PBEsol+D3(BJ) gives neutral antisite Lu on the Sr sublattice (LuSr) in strontium lutetium oxide (No. 63) (28-atom supercell, referenced to the pure elements) (remark: doubtful: it includes the strain energy of another functional's geometry) an energy of formation of 0.82 eV. HSE06 gives a neutral C interstitial defect (Cᵢ) in Sc-Zn-Ga-Al compound ScZnGaAl (No. 47) (32-atom supercell, referenced to the pure elements) (remark: doubtful: it includes the strain energy of another functional's geometry) an energy of formation of 1.00 eV. PBEsol predicts that the neutral Ga self-interstitial (Gaᵢ) in In₃GaP₂As₂ (No. 42) (32-atom supercell, referenced to the pure elements) has an energy of formation of 2.26 eV. HSE06 gives a neutral N vacancy in Mn2FeC6N6 (P-31m) (30-atom cell, from the pure elements) (remark: doubtful: it includes the strain energy of another functional's geometry) an energy of formation of 5.48 eV. PBEsol predicts that a neutral V-on-Nb antisite (site 2 of 2) in Nb2WVS8 (Pmm2) (24-atom cell, from the pure elements) (remark: doubtful: it includes the strain energy of another functional's geometry) has an energy of formation of 0.52 eV. mBEEF gives a neutral Sb interstitial in InSbCl6 (P312) (24-atom cell, from the pure elements) (remark: doubtful: it includes the strain energy of another functional's geometry) an energy of formation of 2.33 eV. AM05 predicts that a neutral Cu-on-Pd antisite (site 2 of 7) in Pd14CuBi (Amm2) (32-atom cell, from the pure elements) (remark: doubtful: it includes the strain energy of another functional's geometry) has an energy of formation of -0.15 eV. LDA gives a neutral Si vacancy defect (VSi) (next to 1 Ge and 3 Sn) in Si₂GeSn (No. 164) (32-atom supercell, referenced to the pure elements) (remark: doubtful: it includes the strain energy of another functional's geometry) an energy of formation of 1.73 eV. HSE06+D3(BJ) gives a neutral Ga vacancy (site 1 of 4) in Ga4TeSe3 (P21/m) (32-atom cell, from the pure elements) (remark: doubtful: it includes the strain energy of another functional's geometry) an energy of formation of 2.95 eV. HSE06 predicts that a neutral Ba vacancy defect (VBa) (site 2 of 3) in barium lanthanum titanium oxide Ba₃LaTi₄O₁₂ (No. 123) (40-atom supercell, referenced to the pure elements) (remark: doubtful: it includes the strain energy of another functional's geometry) has an energy of formation of 3.11 eV. PBEsol gives a neutral As vacancy defect (VAs) in niobium nickel arsenide Nb₄NiAs (No. 124) (24-atom supercell, referenced to the pure elements) an energy of formation of 2.10 eV. HSE06 gives neutral antisite Tl on the Pd sublattice (TlPd) in thallium palladium fluoride TlPdF₃ (No. 221) (40-atom supercell, referenced to the pure elements) (remark: doubtful: it includes the strain energy of another functional's geometry) an energy of formation of -3.47 eV. PBEsol predicts that a neutral H interstitial defect (Hᵢ) in tantalum vanadium silicide TaVSi (No. 189) (27-atom supercell, referenced to the pure elements) has an energy of formation of -0.16 eV. HSE06 gives a neutral Ga vacancy defect (VGa) (site 2 of 3) in Mg-Ag-Ga compound Mg₂AgGa₈ (No. 123) (33-atom supercell, referenced to the pure elements) (remark: doubtful: it includes the strain energy of another functional's geometry) an energy of formation of 0.46 eV. AM05 gives a neutral Ge-on-Zr antisite (site 1 of 2) in Zr2TiGeO8 (P1) (36-atom cell, from the pure elements) (remark: doubtful: it includes the strain energy of another functional's geometry) an energy of formation of 5.47 eV. LDA predicts that a neutral Rh-on-Al antisite (site 4 of 4) in Rh2Ni5Al7 (P2/m) (28-atom cell, from the pure elements) (remark: doubtful: it includes the strain energy of another functional's geometry) has an energy of formation of 2.12 eV. PET-OMat-S (machine-learned potential) predicts that a neutral H interstitial defect (Hᵢ) in Pd-Ag-Cu compound Pd₃AgCu₂ (No. 123) (24-atom supercell, referenced to the pure elements) has an energy of formation of -0.09 eV. r2SCAN gives the neutral S self-interstitial (Sᵢ) in ZrMo₃S₅Te₃ (No. 156) (36-atom supercell, referenced to the pure elements) (remark: doubtful: it includes the strain energy of another functional's geometry) an energy of formation of 0.31 eV. HSE06 gives a neutral Tc vacancy defect (VTc) (6-fold site) in technetium phosphide Tc₂P₃ (No. 12) (supercell of 30 atoms, under phosphorus-rich conditions) (remark: doubtful: it includes the strain energy of another functional's geometry) an energy of formation of 2.16 eV. PET-OMat-S (machine-learned potential) predicts that a neutral B interstitial defect (Bᵢ) in Co-Al compound CoAl₁₁ (No. 164) (supercell of 48 atoms, under cobalt-rich conditions) has an energy of formation of 0.93 eV. optB88-vdW gives a neutral Si vacancy defect (VSi) (site 1 of 5) in Ru₈GeSi₇ (No. 123) (32-atom supercell, referenced to the pure elements) (remark: doubtful: it includes the strain energy of another functional's geometry) an energy of formation of 0.84 eV. LDA gives a neutral N vacancy defect (VN) (site 2 of 6) in scandium indium aluminum nitride Sc₄InAlN₆ (No. 25) (48-atom supercell, referenced to the pure elements) (remark: doubtful: it includes the strain energy of another functional's geometry) an energy of formation of 4.40 eV. HSE06 gives neutral antisite Nb on the Sn sublattice (NbSn) in niobium tin germanide Nb₅SnGe₂ (No. 69) (32-atom supercell, referenced to the pure elements) (remark: doubtful: it includes the strain energy of another functional's geometry) an energy of formation of 2.18 eV. r2SCAN gives neutral antisite Bi on the Ca sublattice (BiCa) (site 1 of 2) in calcium tin bismuth oxide Ca₂SnBiO₆ (No. 146) (30-atom supercell, referenced to the pure elements) an energy of formation of 3.81 eV.